Calculated properties

1. forsterite (Mg₂SiO₄), under an applied pressure of 7.5 GPa: GLLB-SC calculated bandgap 8.95 eV [observed: Mg2SiO4 (forsterite, Pnma) at ambient pressure: band gap 8.7 eV (300 K, normal-incidence specular reflectance)]
2. tetragonal Sr₂HfZrO₆ (space group I4/m), (001)-plane biaxial strain: +0.8%: GGA-PBE calculated bandgap 3.95 eV
3. monoclinic CoNi₃GeSi₃ (space group Pm), +2% equibiaxial strain in (001), other strain components zero: GGA-PBEsol calculated bandgap 0.00 eV
4. trigonal MgCdZnO₃ (space group P3m1): GGA-PBE calculated bandgap 0.17 eV
5. Mo2Re (space group Fmmm), +2% biaxial strain in the (001) plane, other dimensions held: LDA (VWN) calculated bandgap 0.00 eV [observed: unstrained Mo2Re (phase not stated): band gap 0 eV (a metal, no gap)]
6. trigonal Ni₃Pd (space group P3̄m1): GGA-PBEsol calculated bandgap 0.00 eV
7. monoclinic In₃Ag₅O₄ (space group Cm), under an applied pressure of 5 GPa: GGA-PBEsol calculated bandgap 0.00 eV
8. GeSi7 (space group P-43m): PBE0 calculated bandgap 1.65 eV